Calculated properties

## LaSc2Rh9 (C2/m), Ni substituting for Rh (12-fold site), 1 in 27
HSE12 results
mean density of states in a window of roughly ±0.4 eV centred on E<sub>F</sub>: 0.549 states/eV per atom

## Ba2CaIn2Sb4 (C2/m), neutral Ba-on-Ca antisite, 36-atom cell
GGA-PBEsol results
mean density of states in a window of roughly ±0.4 eV centred on E<sub>F</sub>: 0.306 states/eV per atom